r2SCAN meta-GGA predicts that YGe₂ (space group No. 8) has a nearest-neighbour spacing d(Ge–Ge) of 2.53 angstrom and an Y–Ge nearest-neighbor distance of 2.91 angstrom.

r²SCAN+rVV10 predicts that KYPdCl6 (space group P312) has a Pd–Cl nearest-neighbor distance of 2.53 angstrom, an Y–Cl nearest-neighbor distance of 2.64 angstrom and a K–Cl nearest-neighbor distance of 3.07 angstrom.

r2SCAN meta-GGA predicts that LaFe₉Al₄ (space group No. 140) has a nearest-neighbour spacing d(Fe–Fe) of 2.42 angstrom, a Fe–Al nearest-neighbor distance of 2.52 angstrom and a La–Al nearest-neighbor distance of 3.39 angstrom.

r2SCAN meta-GGA predicts that LaNi₂SbN (space group No. 63) has a Ni–N nearest-neighbor distance of 1.89 angstrom, a Ni–Sb nearest-neighbor distance of 2.55 angstrom and a La–N nearest-neighbor distance of 2.63 angstrom.